Calculated properties

| Crystal | Space group | System | Method | Remark | Result |
|---|---|---|---|---|---|
| W2C (tungsten semicarbide) | #162 | Cr hopping between interstitial positions | RPBE on r2SCAN geometries | not checked against measurements | activation energy for migration within the (001) plane 1.08 eV; migration barrier in all three dimensions 1.63 eV; solution energy at the highest saddle point, relative to bulk Cr 5.20 eV |
| β-phase ZrF4(100) with a single added ZrF4 unit | - | reaction Zr(PEt3)* + 4 F* → ZrF4(PEt3)(g) at the added Zr atom (originally bonded to 6 F), 1.54 nm² surface cell | rev-vdW-DF2//r2SCAN+rVV10 | not checked against measurements; a state may be metastable | E_des(etch product) 1.79 eV |
| splitting of GeF3-H at the Ge-H bond by F⁻ under aqueous conditions | - | associative pathway, 3 additional explicit waters, etchant concentration 1 mol/L | PBE0-D3(BJ)/SMD//B3LYP-D4 | this method missed its lab check; ωB97M-V's barriers for Ge and SiGe are far above those from measured etch rates | common logarithm of the transition-state theory (TST) rate per bond per second in 1 molar etchant at 25 °C -3.3 |
| HCl attack on an In(OH)2(H2O)-OIn(OH)2(H2O) cluster representing In2O3 with In–O bond rupture in aqueous medium | - | route starting with metal binding of the new group, in 1 M pre-associated etchant with 3 extra explicit solvent waters | ωB97M-V/C-PCM//B3LYP-D4 | this method missed its lab check; includes the metal's uptake of water; the metal may hold too few waters; forms with a further bridge, which can be much lower, were left out | free energy of the pre-reaction complex with respect to the isolated reactants at 25 °C -133.5 kJ mol⁻¹; first transition-state free energy referenced to the reactants at infinite separation (indium–chlorine bond formation, 25 °C) -119.1 kJ mol⁻¹; ΔG(separated reactants → intermediate) at 25 °C, with the bond still intact and a new ligand other than water on the metal -156.5 kJ mol⁻¹; ΔG of TS2 vs. separated reactants (In–O cleavage, 25 °C) -118.2 kJ mol⁻¹; Gibbs free energy of the product complex relative to the separated reactants at 25 °C -126.8 kJ mol⁻¹ |
| transport of a substitutional Mo atom with an accompanying vacancy on the Al sublattice along the Σ3 (111)[1-10] symmetric tilt grain boundary of CsCl-prototype IrAl | - | - | r²SCAN | not checked against measurements; not relaxed in its magnetic state | E_segr vs the same defect in bulk IrAl (<0 = bound) -0.78 eV |
| Be-substituted GaAlAs2 (P-4m2, 3.12% of Ga atoms replaced, dopant density 3.4×10²⁰ cm⁻³) | - | neutral dopants arranged periodically in an ordered alloy, fixed undoped r2SCAN cell, without spin-orbit interaction | LAK on r2SCAN geometries | not checked against measurements | number of free holes per dopant atom 1 |
| single Zr atom on freestanding GaSe monolayer with one Se vacancy in the top Se layer | - | - | rev-vdW-DF2 on r2SCAN+rVV10 geometries | not checked against measurements; a trap on the path costs more to leave; from below, a trap on the path costs more to leave; assumes that the spin changes freely | out-of-plane diffusion barrier across the sheet from the top side, from the landing site 2.13 eV; ΔE‡ for upward passage through the sheet, relative to the landing site on the lower face 0.22 eV |
| hydroxylated monoclinic HfO2(-111), with 2.3 terminal OH and 2.3 bridging OH per nm² | - | band of the O-H stretch of hydrogen-bonded OH bonded to two Hf (the lower in wavenumber of 2 such; one mode per cell) at the reacting site after the step O-H* + SiCl4 → O-SiCl3* + HCl, 1.3 nm² cell | rev-vdW-DF2 | the product may have lower forms | mean bond distance of the stretching bonds 1.005 Å |
| amorphous InGaZnO_x (In/Ga/Zn molar ratio 3/1/1) | - | Ga atom (with a share of the trapped electrons; neighbours O at 1.82, 1.87 and 1.94 Å; nearest metal In at 2.59 Å; 2.11 Å from the defect) at an O vacancy holding one H (charge -1; as H on metal; the missing O was bonded to 2 In, 1 Ga and 1 Zn; nearest metals Zn at 2.0 Å, Ga at 2.1 Å, In at 2.3 Å, In at 2.5 Å and In at 3.2 Å) | r²SCAN | a learned potential made the glass; it may ionize in a larger cell; metals trap two of the electrons, and in HSE06 such forms are almost never as stable as charge +1 | s-electron gain inside the atomic sphere vs. the same atom with no defect 0.08 |
| quartz-type germania | - | (Y_Ge + H_i) complex, charge +1, spin 1/2, about C1 symmetry, nucleus: O with 1 Ge at 1.70 Å and 1 Y at 2.06 Å, 3.0 Å from the atom with the most spin | HSE06 | a lower, rearranged state exists | oxygen-17 hyperfine interaction tensor eigenvalue closest to zero -1.51 MHz; intermediate-magnitude principal value of the ¹⁷O hyperfine tensor -1.57 MHz; principal component of A(¹⁷O) with the largest absolute value -11.3 MHz; core contribution to the ¹⁷O Fermi contact term 2.49 MHz |
| alpha-cristobalite SiO2 (101) surface, single silanol coverage 4.9 /nm² | - | reaction O-SiH2(NMe2)* + O3 → O-SiH(NMe2)(OOOH)* (oxidant's insertion; following O-H* + SiH2(NMe2)2 → O-SiH2(NMe2)* + HNMe2; the grafted Si is bonded to one O of the surface), 1.63 nm² surface cell | HSE06-D3(BJ)//r2SCAN+rVV10 | not checked against measurements | adsorption energy before reaction (negative if bound) -0.17 eV; product energy referenced to the separated reactants -3.73 eV |
| reaction MoCp2Cl2(g) + 5 O2(g) → Mo(s) + Cl2(g) + 10 CO(g) + 5 H2(g) | - | - | optB88-vdW//rev-vdW-DF2 | this method missed its lab check, putting depositions too far uphill | electronic reaction energy ΔE_r -6.48 eV; ΔG at 200 °C with each gas at 1 bar -15.00 eV; ΔG at 300 °C with each gas at 1 bar -16.48 eV; ΔG at 400 °C with each gas at 1 bar -17.97 eV |
| cleavage of hydrogen from surface-bound CH2CNH, with CH2CN and H both staying adsorbed, on NiAl(100) terminated by aluminum | - | - | rev-vdW-DF2 | - | stretched N-H bond length in the TS geometry (bond breaking) 1.61 Å; modulus of the imaginary harmonic frequency of the transition structure on a rigid slab 1086 cm-1; Q_ads^TS (Bader, net) -2.22 e; zero-point energy contribution to the forward activation barrier -0.20 eV |
| 4H-silicon carbide | - | (Si_C + C_i) complex, 4H polytype, charge +1, spin 1/2, on the quasi-cubic site of C, about Cs symmetry, nucleus: C with 1 C at 1.43 Å and 3 Si at 1.81 to 1.85 Å, 1.43 Å from the atom with the most spin | DD-PBE0 on HSE06 geometries | this charge is never the stable one | isotropic ¹³C hyperfine coupling constant -12.9 MHz; dipolar ¹³C hyperfine coupling constant T (A∥ = a_iso + 2T) 7.12 MHz; spin density integrated over the atom's Voronoi cell 0.063 electrons |
| the reaction HfHCp(NH)Cl* → HfCp(NH)Cl* + H* on Hf/N-terminated HfN(100) | - | - | RPBE//rev-vdW-DF2 | this method puts whole depositions too far uphill | ΔE_rxn (species adsorbed separately) 0.47 eV |
| clean TiO2 anatase (101) | - | ordered monolayer of the carboxylic acid C7HF5O2 (R-COOH → RCOO* + H*, R = pentafluorophenyl, H* on a surface anion), 2.07 × 10¹⁴ molecules/cm², 2 per cell | BEEF-vdW on rev-vdW-DF2 geometries | this kind of calculation missed its lab check; such changes were mostly too negative | change in work function after coating, taken as the vacuum-level step with band bending neglected -0.51 eV |
| Ni(CH2CHCH2)2 + CH3SH → Ni(CH2CHCH2)(CH3S) + CH3CHCH2 (gas-phase protonolysis) | - | - | transition-state theory with Eckart tunneling on ωB97M-V//ωB97X-D3(BJ) | this method missed its lab check on rates | log₁₀ of the second-order rate constant (cm³ molecule⁻¹ s⁻¹) in the infinite-pressure limit at 100 °C -19.9; log₁₀ of the second-order rate constant (cm³ molecule⁻¹ s⁻¹) in the infinite-pressure limit at 200 °C -18.8; log₁₀ of the second-order rate constant (cm³ molecule⁻¹ s⁻¹) in the infinite-pressure limit at 300 °C -18.0; log₁₀ of the second-order rate constant (cm³ molecule⁻¹ s⁻¹) in the infinite-pressure limit at 400 °C -17.4 |
| NH2 adsorbed on O-precovered Rh(111) with 11.9 O atoms per nm² | - | surface cell area 1.01 nm² | rev-vdW-DF2 | - | d_min(N–Rh), adsorbate N to surface Rh 2.04 Å; r(N–H) within the adsorbate 1.03 Å |
| amorphous InGaZnO_x (In/Ga/Zn molar ratio 1/2/1) | - | Ga atom (bonded to 4 O at 1.82 to 1.88 Å) (the lower in coupling of 2 such), quenched, defect-free, sample ID 7 | HSE06 on r2SCAN geometries | such values missed their lab check; a learned potential made the glass | quadrupole interaction constant C_Q of the ⁷¹Ga nucleus -21.8 MHz |
| ferroelectric Pca2_1 ZrO2(001) film sandwiched between Ti-terminated TiN(111) electrodes under short-circuit conditions | - | 8 cation planes thick, rock-salt TiN strained to fit the film, abrupt single-domain model, polarization counted from cubic fluorite, with 1/2 O removed for each outermost cation at its top interface, polarized toward the top interface | RPBE on r2SCAN+rVV10 geometries | not checked against measurements; includes any change in the interface's reconstruction | uncorrected ΔE_red (stoichiometric → reduced interface, vs. O2 at 0 K) 4.53 eV per O removed |
| otherwise bare GaAs(110) | - | reaction C(CH3)3* → H* + CH2C(CH3)2(g) (β-hydride elimination; the group's β H atom goes to the Ga atom that bore the alkyl) at two bonded surface atoms (Ga-C(CH3)3 and bare As), 1.35 nm² surface cell | rev-vdW-DF2//r2SCAN+rVV10 | not checked against measurements; a higher saddle may lie on the way; a lower path may exist; the saddle covers only a later part of the step; the saddle covers only part of the step; the surface rearranged as it relaxed | barrier for the back reaction of the adsorbed products 0.33 eV |
| Ge(111), with one Br on each top Ge atom | - | etch step Br2(g) → Br (on a further Br) + Br (on the site's neighbour Br and a further Br), with none of the surface's bonds parted (the first reaction of Br2 near the Ge-Ge back bond of (*Ge)3GeBr), 1.25 nm² cell | transition-state theory on rev-vdW-DF2//r2SCAN+rVV10 | r2SCAN+rVV10 missed its lab check on barriers; a lower path may exist; another bond may react more easily | log₁₀[r(1 Torr, 25 °C)/s⁻¹] for reaction from the gas phase (r per free site) -24.1; log₁₀[r(1 Torr, 250 °C)/s⁻¹] for reaction from the gas phase (r per free site) -12.9; log₁₀[r(1 Torr, 600 °C)/s⁻¹] for reaction from the gas phase (r per free site) -6.8; log10 k (k in s⁻¹, reaction from the adsorbed state, 25 °C) -17.4; log10 k (k in s⁻¹, reaction from the adsorbed state, 250 °C) -4.8; log10 k (k in s⁻¹, reaction from the adsorbed state, 600 °C) 1.9 |
| SiO2 on relaxed Si0.25Ge0.75(001) | - | O atom (bonded to 2 Si at 1.61 Å with an angle of 135°; 3.5 Å from the defect's centre; 2.2 Å into the amorphous SiO2 from the interface) at a Ge dangling bond (backed by two Ge and one Si) with added F (charge 0; 0.2 Å into the amorphous SiO2 from the interface) in a stack | HSE06 | one small model of the interface; the alloy is an ordered stand-in | ground-state IAO charge of O -0.91 e |
| (0001)-oriented β-Si3N4 with surface concentrations of 6.0 × 10¹⁴ NH2/cm² and 6.0 × 10¹⁴ NH/cm² | - | Ni atom (in C5H5Ni; bonded to 2 C, and to 3 N of the surface) of the adsorbed product of the step N-H* + NiCp2 → N-Ni(C5H5)* + CpH, adsorbed at a surface density of 0.67 × 10¹⁴ per cm² | HSE06 ΔSCF on r2SCAN+rVV10 geometries | not checked against measurements; the product may have lower forms; less sure, as electrons probably drifted into a level that the hole pulls down; functionals disagree widely; less sure for a transition metal in a compound | Ni 2p3/2 chemical shift referenced to the nickel atom bonded to 4 C in the free Ni(CO)4 molecule -3.71 eV |